Simulation summary

With HSE, we obtain for CuAu3Ga2Al2Te8 (P2) a computed direct band gap of 0.92 eV.
Calculations on Pd2 Rh1 Th1 (P4/mmm) (spin-orbit: if heavy) with Ziman's formula (on r²SCAN's electron-phonon coupling, with PBEsol's spin-orbit correction) yield a (1/ρ)(dρ/dT) of the phonon-limited resistivity at 300 K in r2SCAN with any SOC correction of 0.349 % per K.
Calculations on Cr1 Fe3 Si2 (P-3m1) with r²SCAN yield a B0 of 261 GPa.
With G0W0@r²SCAN, before the exciton, we obtain for C4H4BBr (P21212) a computed Eg (G0W0, no excitonic correction) of 4.23 eV.
Calculations on Na1 Ni2 O4 (P2_1/m) with r²SCAN+U (remark: the magnetic order is undecided) yield a maximum on-site magnetic moment of 0.94 μB, a saturation magnetic polarisation Js of 0.15 T and an energy change from FM to the most stable non-FM ordering of 0.0 meV per magnetic atom.
Calculations on Ag3GeF7 (Cm) with r²SCAN yield a modulus of elasticity in shear of 8 GPa and an elastic modulus of 23 GPa.
With HSE, we obtain for Bi1 Dy2 La1 O4 Te1 Th1 (P4mm) an enthalpy of formation of -2.98 eV atom⁻¹.
With r²SCAN, we obtain for Nb3 O6 Y1 (P-62m) (temperature: 300) a lattice thermal conductivity along the c axis at 300 K (BTE, r2SCAN) of 16.17 W m-1 K-1.
Calculations on Bi4 Cu1 Ir7 Se11 Sn1 (R3) (temperature: 300) with r²SCAN+rVV10 yield a lattice thermal conductivity along the c axis at 300 K (BTE, r2SCAN) of 0.76 W m-1 K-1.
Calculations on Bi6PoO12 (R-3) with r²SCAN yield a magnetization M of 0.00 Bohr magnetons per atom.
With full matrix elements in PBEsol, on HSE06's bands, we obtain for Al3AsP2 (I-4m2) (carriers: electrons) a μn computed using full matrix elements of 620 cm²/(V s).
With r²SCAN+rVV10, we obtain for MgHgO2 (R-3m) a modulus of elasticity in shear of 27 GPa and an elastic modulus of 76 GPa.
With r²SCAN, we obtain for Eu1 F8 Hf1 Li2 (I-4) (remark: the magnetic order is undecided) a maximum on-site magnetic moment of 6.73 μB, a saturation magnetic polarisation Js of 0.56 T and an energy change from FM to the most stable non-FM ordering of 0.0 meV per magnetic atom.
Calculations on Ba1 Bi1 Tl1 (F-43m) with r²SCAN+rVV10 yield an enthalpy of formation of -0.41 eV atom⁻¹.
Calculations on Au1 O2 Sc1 (R-3m) with HSE yield a computed direct band gap of 2.91 eV and a computed fundamental gap including spin–orbit effects of 2.65 eV.
Calculations on Al3 Cu9 Si1 (P-43m) with r²SCAN yield a magnetization M of 0.00 Bohr magnetons per atom.
Calculations on B2 C2 Zr3 (R-3m) with GGA-PBEsol yield a B0 of 239 GPa.
With revTPSS, we obtain for La2RuOs3 (R-3m) a magnetization M of 0.00 Bohr magnetons per atom.
Calculations on As2 Mo1 S2 Sc2 (R3m) with HSE yield a computed direct band gap of 1.07 eV.
With Boltzmann equation in PET-OMat, on a structure that the potential relaxed and DFT didn't, we obtain for Al2 Mg1 Mn1 O6 (R3) (temperature: 300) an average phonon thermal conductivity at 300 K from Boltzmann transport with an ML potential of 18.09 W m-1 K-1, a lattice thermal conductivity (LTC) along the highest-LTC direction, MLFF-based BTE, 300 K of 18.48 W m-1 K-1, a min. principal κL (300 K, BTE, MLIP) of 17.30 W m-1 K-1, a highest-to-lowest directional ratio of lattice thermal conductivity κl at 300 K obtained by solving the BTE with a machine learning potential (MLP) of 1.07, an isotopically pure mean κL at 300 K (MLIP, BTE) of 18.22 W m-1 K-1 and an average fractional linewidth Γ/ω at T = 300 K from the phonon BTE with an ML potential of 0.93 %.
Calculations on D022-TiGa3 with r²SCAN yield a theoretical density of 6.91 g/cm^3, a formation energy with respect to competing phases of -35 meV per atom, an energy of cohesion of 3.70 eV atom⁻¹ and a DOS at EF of 0.33 per eV per atom.
With r²SCAN, we obtain for Bi1 Mg1 O8 Sb1 Te1 (C2) a modulus of elasticity in shear of 80 GPa and an elastic modulus of 199 GPa.
With r²SCAN+U, we obtain for Ni2 O7 Tl2 (Imma) a theoretical density of 9.06 g/cm^3 and a formation energy with respect to competing phases of 104 meV per atom.
With r²SCAN+rVV10, we obtain for Ba3 La1 N8 Ti2 Zr2 (Cm) a difference in reflectivity between polarization directions at a wavelength of 1550 nm of 62 points.